Calculated properties

Crystal  Space group  System  Theory  Remark  Result
GaN with dual cation substitution by Sr (8.33%) and Si (8.33%) in the layered-hexagonal (h-BN-type) phase, layers held planar  -  stress-free, one quasi-random Ga40Sr4Si4N48 cell  r²SCAN+rVV10  not checked against measurements  E − Ewz 459.2 meV per formula unit
the gas-phase abstraction Rh(cod)Cp + Br → Rh(cyclo[CH2CH2CHCHCH2CHCHCH])Cp + HBr  -  cod: 1,5-cyclooctadiene  r²SCAN-D4 on a saddle from the learned potential OrbMol-v2  not checked against measurements; DFT didn't confirm this saddle  electronic energy of the doublet transition state relative to the separated reactants -58.1 kJ/mol
Ge atom dissolved interstitially in amorphous ZrO2  -  charge +1, Fermi level at mid-gap, mean over cells' lowest sites  HSE06 on r²SCAN geometries  not checked against measurements; a learned potential made the glass; charge or spin leaves the guest in some cells  E_sol vs. isolated Ge atom -2.42 eV
Al  Fm-3m, no. 225  interstitial H-H pair, 108-site supercell  RPBE on rescaled r²SCAN geometries  not checked against measurements; only an order of magnitude, with no vibrational entropy  common logarithm of the equilibrium pair formation constant at 400 °C (pairs over the product of unbound solutes, each normalised per host atom, at infinite dilution) 0.7
amorphous In2O3  -  In atom (bonded to 5 O; to 6 O without the defect; 2.72 Å from the defect) at an O vacancy (charge +2; the missing O was bonded to 4 In; nearest metals In at 2.3 Å, In at 2.5 Å, In at 2.5 Å, In at 2.7 Å and In at 3.7 Å)  LAK on r²SCAN geometries  such values missed their lab check, which had only other elements; a learned potential made the glass; the sign means little, as η is near 1  nuclear quadrupole interaction constant C_Q(¹¹⁵In) -246 MHz
wurtzite GaN  P63mc  Al on Ga's site next to a vacancy of Ga, net spin 1 μB at charge -2 and 0 μB at charge -3  DFT-HSE06  such barriers missed their lab check, and real ones can be far lower  Eb,n (classical, CC diagram, q = -2 before capture) 0.05 eV; Marcus electron-capture barrier, q = -2 0.07 eV; Eb (Marcus), hole capture, q = -3 1.06 eV
4H-SiC  P63mc, no. 186  substitutional Al impurity at the Si site (AlSi), 4H polytype, charge -1, C3v symmetry  RPBE at r²SCAN's lattice  -  average Al–C bond length over 4 bonds to the defect Al 1.974 Å
OH-terminated α-cristobalite SiO2(101) with 4.9 OH nm⁻² as single silanols  -  reaction O-SiHMe2* + NH3 → O-SiMe2(NH2)* + H2 (co-reactant's ligand exchange; following O-H* + SiH2Me2 → O-SiHMe2* + H2; the grafted Si is bonded to one O of the surface), 1.63 nm² cell  r²SCAN+rVV10  -  ε_HOMO of the starting slab relative to the vacuum level -7.60 eV; lowest unoccupied orbital energy of the unreacted slab on the vacuum scale -1.40 eV; transition-state shift in the cell's outward dipole with respect to the surface before the reaction step 0.47 e Å
Si2N2O  Cmc21  Ag migration by the interstitial mechanism, path: the lowest for long-range travel along one line, charge +1  DFT-PBEsol  not checked against measurements  migration barrier Em 0.63 eV; migration volume ΔVm = ∂Em/∂P 6.5 Å3; ∂Em/∂ε_biax in the (001) plane, tensile strain positive -93 meV/%; dE_m/dε (uniaxial stress ∥ [100], tensile ε > 0) 3 meV/%
a-Ga-Zn-O (cation ratio Ga:Zn = 5:1)  -  O atom (of a hydroxyl; neighbours Ga at 1.86 Å (which has 4 O), Ga at 2.04 Å (5 O); H at 1.007 Å; 1.01 Å from the defect) at interstitial H (charge +1; as a hydroxyl; nearest metals Ga at 2.3 Å, Ga at 2.5 Å, Zn at 2.6 Å, Ga at 2.6 Å and Zn at 3.1 Å), 1 eV broadening, energy scale calibrated to ZnO's measured peak  r²SCAN with half a core hole  not checked against measurements; a learned potential made the glass  oxygen K-edge photoabsorption cross section at peak 1 of 3 1.08 Mb; oxygen K-edge photoabsorption cross section at peak 2 of 3 1.42 Mb; σ_peak (O K-edge XAS, peak 3 of 3) 0.84 Mb
Si3H8(ads) → SiH3SiH2SiH2(ads) + H(ads) on WSi2(112) (tetragonal, Si termination, Cl precoverage 8.0 nm⁻²)  -  1.24 nm² cell  harmonic transition-state theory on optB88-vdW//rev-vdW-DF2  the same calculation in rev-vdW-DF2 missed its lab check on clean surfaces' barriers; the surface itself rearranges; the layer rearranges into a lower form than its reference; the layer has a lower arrangement that the search missed; counts from the reactant's rearranged layer; the top may be too high, as its layer is in a higher form than the reactant's; may include a further rebuilding of the surface  log₁₀ of the forward rate constant kf (s⁻¹) at 200 °C 0.7; log₁₀ of the forward rate constant kf (s⁻¹) at 300 °C 2.4; log₁₀ of the forward rate constant kf (s⁻¹) at 400 °C 3.6
gaseous Zr(NMe2)3(O2CH)  -  name: tris(dimethylamido)(formato)zirconium  ωB97M-V//ωB97X-D3(BJ)  the ion is at best metastable  Zr 4d character of the excess-electron orbital in the relaxed anion 88 %; C 2p character of the excess-electron orbital in the relaxed anion 6 %; excess-electron orbital RMS radius (optimised anion) 1.6 Å
interfacial diffusion of N at the Cu(111)/Ru(0001) coincidence interface  -  matched at 13:12 surface cells, rotated by 16.1°, Ru strained by -2.7% and -2.7%  DFT-PBEsol  the same calculation in r2SCAN missed its lab check; an idealized interface; metastable, as the host can rebuild around the defect  substitutional N energy relative to the most stable N site there 0.78 eV
epi-Si0.5Ge0.5 on (001) Si with no strain relaxation  -  Ge vacancy (charge 0; 3.5 Å into the Si0.5Ge0.5 from the interface; nearest its centre are Si at 2.0 Å, Si at 2.0 Å and Ge at 2.1 Å) in a stack  PBEsol on HSE06 geometries  atoms' shifts narrowly missed their lab check; one small model of the interface  defect-induced ΔEB(Ge 2p) (initial state, averaged over 3 atoms 3.9 Å from the defect center) -0.07 eV; defect-induced ΔEB(Si 2p) (initial state, averaged over 2 atoms 3.9 Å from the defect center) -0.09 eV; defect-induced ΔEB(Ge 2p) (initial state, averaged over 2 atoms 4.0 Å from the defect center) -0.08 eV; defect-induced initial-state Si 2p CLS of a single atom at 4.0 Å from the centre of the defect -0.10 eV; defect-induced initial-state Si 2p CLS of a single atom at 4.5 Å from the centre of the defect 0.02 eV
diamond cubic Si  Fd-3m, no. 227  defect pair of vanadium in an interstitial position and Au on a lattice site, charge +1, spin 1/2, about C2v symmetry  r²SCAN on HSE06 geometries  the ground state is unsure; may be spin-contaminated  net unpaired spin on all gold atoms combined -0.24 electrons; net unpaired spin on all silicon atoms combined -0.71 electrons; net unpaired spin on all vanadium atoms combined 1.95 electrons
As on Ga's site near the interface of Al2O3 on As-terminated In0.5Ga0.5As(001)  -  5.4 Å into the In0.5Ga0.5As from interface 2, the lower As-terminated (001) face of In0.5Ga0.5As against Al2O3, at a site bonded to 4 As  DFT-r2SCAN  one site in one model; the same calculation in HSE06 missed its lab check  defect transition level (+1/0) above EV of In0.5Ga0.5As 0.09 eV
Ge4SeS3  P-1, no. 2  substitutional Nb impurity at the Ge site (NbGe), an ordered alloy, on the 2i site with 3 S neighbours at a mean 2.44 Å, in the growth that favours it most, with chemical potentials relative to the elements of -2.6 eV for Nb and 0 eV for Ge  r²SCAN+rVV10 with HSE06 band edges  not checked against measurements  E_f(q = +2, EF = E_VBM) 1.78 eV; E_f(q = +1, EF = E_VBM) 1.88 eV; E_f(q = 0, EF = E_VBM) 2.35 eV; E_f(q = -1, EF = E_VBM) 3.55 eV; E_f(q = -2, EF = E_VBM) 4.99 eV; defect formation energy at mid-gap 2.35 eV
wurtzite GaN with Zn on 8.33% of the cation sites and Si on 8.33% of the cation sites  -  (0001) film at -2% biaxial strain, one quasi-random Ga40Zn4Si4N48 cell, uniform polarization reversal through the layered hexagonal structure  HSE06 on r²SCAN+rVV10 geometries  -  theoretical electronic band gap (at the transition state) 2.95 eV
the aqueous cleavage of the Ge-O bond of Ge(SiH3)3-OH (a cluster model of SiGe) by F⁻  -  3 further explicit waters, etchant at 1 mol/L, associative path  ωB97M-V/C-PCM//B3LYP-D4  this method missed its lab check; the change with temperature is unreliable; rough, as its top isn't a saddle  log10 k (Eyring, per bond, k in s⁻¹, 80 °C, 1 M etchant) 0.1
zinc-blende GeSi  -  substitutional Au impurity at the Ge site (AuGe), ordered model, charge +1  DFT-HSE06  rough, as its electronic state depends on the k-points; rough, as an atom is too loosely held to be harmonic; the force constants are rough  harmonic gold–silicon stretch constant for the 4 closest silicon atoms 5.2 eV/Å²
Cu  Fm-3m  ordered alloy with Ti on 1 of 16 Cu sites, neutral Cu15Ti cell of symmetry Im-3m, in tension along [110], other stresses relaxed  DFT-r2SCAN  -  interatomic distance for the most elongated Cu–Cu neighbor pair under 10% tensile strain 2.830 Å
dissociation of aqueous [Sc(H3SiO4)(H2O)5]²⁺ into [Sc(H3SiO4)(OH)(H2O)4]⁺ and H⁺  -  ligand, in any protonation state: silicate  r²SCAN-D4/SMD//B3LYP-D4 with 12 explicit outer waters  the same calculation in ωB97M-V/SMD missed its lab check; the method's mean absolute error on like measurements is 2.6 log units  pKa (25 °C) 0.3
(0001) face of β-Si3N4 bearing 6.0 NH2 and 6.0 NH per 100 Å²  -  reaction N-Si(SiCl3)Cl2* + NH2 → N-Si(SiCl3)Cl(NH2)* + Cl (ligand's substitution by a radical; following N-H* + Si2Cl6 → N-Si(SiCl3)Cl2* + HCl; the grafted Si is bonded to one NH of the surface; SiCl3 = trichlorosilyl), 1.50 nm² cell  RPBE//r²SCAN+rVV10  not checked against measurements  reaction energy from separated reactants to separated products 0.09 eV
a-Ga-Zn-O (cation ratio Ga:Zn = 1:2)  -  Ga atom (bonded to 4 O at 1.81 to 1.88 Å) (the lower in coupling of 2 such), defect-free, quenched sample 3  r²SCAN with semicore states  such values missed their lab check; a learned potential made the glass  ⁷¹Ga quadrupolar coupling constant C_Q -12.6 MHz